First-principles data

r²SCAN run on Zr4InN (space group P2/m) finished: elastic constant (C44) = 67.5 GPa, elastic constant (C55) = 29.9 GPa, elastic constant (C66) = 56.8 GPa, elastic constant (C15) = -12.4 GPa, elastic constant (C25) = 10.1 GPa, elastic constant (C35) = 6.3 GPa
r²SCAN run on RbH2BrF8 (space group C2/m) finished: electrons per atom (filled shells, Rb 4p) = 6.0, band centre from the valence band top (filled shells, Rb 4p) = -7.57 eV, electrons per atom (filled shells, H 1s) = 0.2, band centre from the valence band top (filled shells, H 1s) = -6.12 eV, electrons per atom (filled shells, Br 4p) = 2.2, band centre from the valence band top (filled shells, Br 4p) = -7.13 eV
r²SCAN+rVV10 run on LaI2 (space group I4/mmm) finished: mean Bader charge (La) = 1.41 e, mean Bader charge (I) = -0.71 e
r²SCAN run on La3Pt4Zn2 (space group C2/m) finished: permittivity at 633 nm (ε1) = -1.3, permittivity at 633 nm (ε2) = 13
r²SCAN run on Mg2Ni6N (space group Fm-3m) finished: permittivity at 633 nm (ε1) = -2.2, permittivity at 633 nm (ε2) = 12
r²SCAN run on Au2CuGa (space group Fm-3m) finished: volume = 15.4 Å³/atom
r²SCAN+rVV10 run on LaAuSb (space group P3m1) finished: reflectance (450 nm) = 42 %, reflectance (550 nm) = 45 %, reflectance (633 nm) = 47 %, reflectance (650 nm) = 47 %
r²SCAN run on Na9GdSi4S12 (space group C2) finished: nearest neighbours (Si–S) = 2.10 Å, nearest neighbours (Na–S) = 2.76 Å, nearest neighbours (Gd–S) = 2.80 Å
r²SCAN run on LiLuCu2As2 (space group P-3m1) finished: plasma frequency = 1.46 eV, rms Fermi velocity = 5.50 ×10⁵ m/s, resistivity times mean free path = 132 ×10⁻¹⁶ Ω m², lowest plasma frequency = 1.45 eV, highest plasma frequency = 1.48 eV, resistivity times mean free path along best axis = 129 ×10⁻¹⁶ Ω m²
r²SCAN+rVV10 run on C8H14ClN3O4 (space group P-1) finished: nearest neighbours (H–O) = 1.01 Å, nearest neighbours (H–N) = 1.04 Å, nearest neighbours (C–H) = 1.08 Å, nearest neighbours (C–O) = 1.21 Å, nearest neighbours (C–N) = 1.35 Å, nearest neighbours (H–Cl) = 1.95 Å
r²SCAN run on ScRuSb2 (space group P4/nmm) finished: mean Bader charge (Sc) = 1.58 e, mean Bader charge (Ru) = -0.79 e, mean Bader charge (Sb) = -0.40 e
HSE run on Cs2Co3ScF12 (space group P-1) finished: calculated least direct gap = 1.42 eV
r²SCAN run on MgPdZn2 (space group Pmmn) finished: interband ε2 (3 eV) = 12, interband ε2 (5 eV) = 4.7
r²SCAN+U+rVV10 run on InCrBr3 (space group P21/c) finished: elastic constant (C11) = 30.9 GPa, elastic constant (C12) = 12.3 GPa, elastic constant (C13) = 17.2 GPa, elastic constant (C22) = 33.7 GPa, elastic constant (C23) = 13.5 GPa, elastic constant (C33) = 26.1 GPa
r²SCAN run on LaRhGeO (space group P4/nmm) finished: colour CIELAB (L*) = 74, colour CIELAB (a*) = -5, colour CIELAB (b*) = 8, colour CIELAB (C*) = 9
r²SCAN+rVV10 run on Li2NpTe3 (space group C2/m) finished: hole mass (along b) = 1.2 m_e, hole mass (at 10° from [10−1]) = 1.3 m_e, hole mass (at 11° from [101]) = 1.6 m_e
r²SCAN run on SrFeSn3 (space group I4mm) finished: resistivity times mean free path along worst axis = 25.1 ×10⁻¹⁶ Ω m², spin polarisation of current = 45 %
r²SCAN run on Y2NiPt4Ge3 (space group P-4m2) finished: volume = 17.9 Å³/atom
r²SCAN+U+rVV10 run on InSnVF6 (space group P1) finished: net moment = 0.22 μB/atom
r²SCAN run on ZrTiMnIr (space group F-43m) finished: interband ε2 (0.5 eV) = 37, interband ε2 (0.75 eV) = 25, interband ε2 (1 eV) = 23, interband ε2 (1.25 eV) = 23, interband ε2 (1.5 eV) = 28, interband ε2 (2 eV) = 33
r²SCAN run on Ti2NH (space group P3m1) finished: volume = 9.6 Å³/atom
r²SCAN run on YAgGa6 (space group P4/mmm) finished: electrons per atom (filled shells, Y 4d) = 2.0, band centre from the Fermi level (filled shells, Y 4d) = -2.71 eV, electrons per atom (filled shells, Ag 4d) = 9.6, band centre from the Fermi level (filled shells, Ag 4d) = -6.25 eV, electrons per atom (filled shells, Ga 4s) = 1.1, band centre from the Fermi level (filled shells, Ga 4s) = -6.96 eV
r²SCAN+rVV10 run on Cs2MnTiTe4 (space group Fddd) finished: hole mass (along a) = 0.63 m_e, hole mass (along c) = 0.70 m_e, hole mass (along b) = 2.9 m_e
r²SCAN run on Ni2PtZn2 (space group C2/m) finished: states at the Fermi level = 0.66 per eV per atom